First-principles data

Q: What does PBE give for Cs₅GdS₄ (P-42m)?
A: The cell volume per atom is 56 Å³/atom.

Q: What does r²SCAN give for K6TiTe4 (P42/nmc)?
A: The ΔH_f is -1.1 eV/atom.

Q: What does r2SCAN+U give for MnFeO3 (R3)?
A: The mass density is 5.22 g/cc and the formation energy with respect to competing phases is 45 meV atom⁻¹.
Experimentally, MnFeO3 (bixbyite, Ia-3) has a density of 4.945 g/cm³.

Task: estimate the r²SCAN result for Ti₅VSb₂ (P-4m2).
Answer: maximum local magnetic moment 1.70 μB, magnetisation μ_0M 0.00 T, absolute value of the spin polarization at E_F 0.0 % and magnetic energy difference ΔE = E_other − E_FM (lowest-energy other order) -18 meV per magnetic atom

Task: estimate the r2SCAN+U+rVV10 result for Ti₂O₃ (C2/c).
Answer: ΔH_f -3.1 eV/atom
Experimentally, Ti2O3 (β, R-3c) has a formation enthalpy of -3.1526 eV/atom (298 K).

Task: estimate the r2SCANh result for BaHgO₂ (P6₃/mmc).
Answer: calculated E_g^dir 4.07 eV, mass density 6.69 g/cc and formation energy with respect to competing phases 38 meV atom⁻¹

Q: What does PBE give for Zn₂NBr (Pnma)?
A: The ΔH_f is -0.4 eV/atom.

Task: estimate the r²SCAN result for BaAg₂GeS₄ (I-42m).
Answer: ΔH_f -0.9 eV/atom